## Sr2BiI [R-3m], P2/m order with 50% unlike pairs
PBEsol results
energy relative to the R-3m order: 0.000 meV/atom